{"compound": "α-cristobalite SiO2(101) slab bearing 4.9 single silanols (≡Si-OH) per square nanometer of surface", "system": "band of the bend of OH bonded to Si (mixed with the Si-O stretch of OH bonded to Si; motion of the slab's own bonds; one mode per cell) at the reacting site before the step O-H* + Hf(NEt2)4 → O-Hf(NEt2)3* + HNEt2, 1.6 nm² surface cell", "method": "DFT-PBEsol", "remark": "such values missed their lab check in r2SCAN+rVV10", "ω_harm [1/cm]": 991}
{"compound": "hexagonal La2O3", "space_group": "P-3m1", "system": "N on O's site, charge -1, at a 4-fold site of O, C3v symmetry, local vibrational mode: the only one, 2-fold degenerate", "method": "RPBE at r2SCAN's lattice", "remark": "its lab check passed, but had no case like this; may lie within the host's longitudinal optical band", "harmonic vibrational wavenumber [1/cm]": 548}
{"compound": "otherwise clean Si0.25Ge0.75(001)-2×1", "system": "band of the bend of SiH bonded to three Ge (2 modes per cell) at the reacting site before the step H* + H* → H2(g) (at neighbouring atoms of two dimers in one row (Si-H and Si-H)), 2.5 nm² surface cell", "method": "r2SCAN+rVV10", "harmonic freq. (intensity-weighted avg.) [1/cm]": 608, "harmonic freq. (deuterated, H → D) [1/cm]": 446}
{"compound": "clean Si(001)-2×1", "system": "gain peak (mostly the Si-H stretch of SiH2 bonded to Cl and Ge; the lower in wavenumber of 2 such) in the infrared difference spectrum (after less before, reacting groups only, field normal to the surface, 20 cm-1 line width) of the step SiH3Cl(g) → SiH2Cl* + H* (at the two atoms of one dimer (bare Si and bare Ge)), 2.4 nm² cell", "method": "r2SCAN+rVV10", "remark": "the product may have lower forms", "ω_harm [1/cm]": 2197}
{"compound": "HfO2(001) (monoclinic, hydroxylated, 7.6 bridging OH/nm²)", "system": "band of the antisymmetric Hf-O stretch of OH bonded to two Hf (mixed with the symmetric Hf-O stretch of OH bonded to two Hf; Hf-O stretch of OH bonded to two Hf; 2 modes per cell) at the reacting site after the step O-H* + O-HfCl3* → (O)2HfCl2* + HCl (earlier: HfCl4 binds at O-H and loses Cl as HCl; one surface proton had also moved), 1.1 nm² surface cell", "method": "DFT-PBEsol", "remark": "such values missed their lab check in r2SCAN+rVV10; the product may have lower forms; less sure, as it couples to atoms that were held", "harmonic freq. (intensity-weighted avg.) [1/cm]": 510}
{"compound": "ZnO", "system": "Zn vacancy defect complexed with Si substituting for Zn (VZn–SiZn), charge 0, C1 symmetry, local vibrational mode: the 5th highest of 5 found about its light atoms, mostly of atoms other than the defect's Si, in a phonon gap", "method": "DFT-r2SCAN", "remark": "its lab check passed, but had no case like this; further local modes may be missing", "harmonic vibrational wavenumber [1/cm]": 288, "harmonic frequency with the defect's ²⁸Si replaced by ³⁰Si [1/cm]": 287}
{"compound": "(10-10)-oriented β-Si3N4 with 4.5 NH2 and 4.5 NH surface species per nm²", "system": "band of the symmetric N-H stretch of weakly hydrogen-bonded NH2 bonded to Si (one mode per cell) at the reacting site after the step N-H* + Hf(NMe2)4 → N-Hf(NMe2)3* + HNMe2, 1.3 nm² surface cell", "method": "rev-vdW-DF2", "remark": "such values missed their lab check in r2SCAN+rVV10; the product may have lower forms", "ω_harm [1/cm]": 3332}
{"compound": "α-Al2O3", "system": "Mg substituting for Al complexed with C substituting for Al (MgAl–CAl), charge +3, C1 symmetry, local vibrational mode: the 2nd highest of 3", "method": "PBEsol at r2SCAN's lattice", "remark": "its lab check passed, but had no case like this; the ground state's spin is unsure", "harmonic vibrational wavenumber [1/cm]": 1346}
{"compound": "wurtzite GaN", "space_group": "P63mc", "system": "B on Ga's site next to interstitial N, charge +2, Cs symmetry, local vibrational mode: the highest of 11, shared by the defect's B and N", "method": "RPBE at r2SCAN's lattice", "harmonic vibrational wavenumber [1/cm]": 1331}
{"compound": "clean (-111) surface of ZrO2 in the monoclinic phase", "system": "band of the umbrella of CH3 bonded to Si (3 modes per cell) at the reacting site after the step SiMe3(NMe2) → SiMe3* + NMe2*, 1.3 nm² surface cell", "method": "r2SCAN+rVV10", "remark": "such values missed their lab check in r2SCAN+rVV10; the product may have lower forms", "harmonic freq. (intensity-weighted avg.) [1/cm]": 1259, "harmonic freq. (deuterated, H → D) [1/cm]": 1003}
{"compound": "a-InGaZnO4 with 6.9 surface OH sites per nm²", "system": "band of the W-F stretch of F bonded to W (mixed with the bend of OH bonded to two Zn; the lower in wavenumber of 2 such; one mode per cell) at the reacting site before the step O-H* + O-WF5* → (O)2WF4* + HF (earlier: WF6 binds at O-H and loses F as HF), 1.2 nm² surface cell", "method": "r2SCAN+rVV10", "remark": "such values missed their lab check in r2SCAN+rVV10; one small patch, and a learned potential made the glass", "ω_harm [1/cm]": 609}
{"compound": "4H-SiC", "system": "C vacancy defect complexed with Mg substituting for Si (VC–MgSi), 4H polytype, charge -1, Cs symmetry, local vibrational mode: the 2nd highest of 3, mostly of atoms other than the defect's Mg, in a phonon gap", "method": "DFT-r2SCAN", "remark": "its lab check passed, but had no case like this", "harmonic vibrational wavenumber [1/cm]": 697, "harmonic vibrational frequency with carbon-13 substituted for carbon-12 at a neighbouring site 2.12 Å from the defect's magnesium atom [1/cm]": 692}
{"compound": "adsorbate-free Ru(0001)", "system": "band of the symmetric Ru-N stretch of NH2 bonded to two Ru (one mode per cell) at the reacting site after the step NH3 → NH2* + H* (NH3 dissociates at a bond to H), 1.0 nm² surface cell", "method": "r2SCAN+rVV10", "remark": "such values missed their lab check in r2SCAN+rVV10; the product may have lower forms", "ω_harm [1/cm]": 517, "harmonic freq. (deuterated, H → D) [1/cm]": 491}
{"compound": "adsorbate-free Mo(110)", "system": "band of the skeletal bend at CH bonded to two C and two Mo (mixed with the bend of CH bonded to two C and two Mo; the higher in wavenumber of 2 such; one mode per cell) at the reacting site before the step C5H5* → C5H4* + H* (earlier: Cp is adsorbed alone), 1.1 nm² surface cell", "method": "r2SCAN+rVV10", "remark": "such values missed their lab check in r2SCAN+rVV10", "ω_harm [1/cm]": 726, "harmonic freq. (deuterated, H → D) [1/cm]": 700}
{"compound": "GaAs", "system": "Si substituting for Ga complexed with Be substituting for Ga (SiGa–BeGa), charge 0, Cs symmetry, local vibrational mode: the highest of 6", "method": "RPBE at r2SCAN's lattice", "harmonic frequency calculated in the 64-atom host supercell with one k-point [1/cm]": 523}
{"compound": "adsorbate-free Ge(001)-(2x1)", "system": "band of the Si-H stretch of SiH2 bonded to C and Ge (2 modes per cell) at the reacting site after the step SiH3CH3(g) → SiH2CH3* + H* (at the two atoms of one dimer (bare Ge and bare Ge)), 2.6 nm² surface cell", "method": "DFT-PBEsol", "remark": "the product may have lower forms", "harmonic freq. (intensity-weighted avg.) [1/cm]": 2124}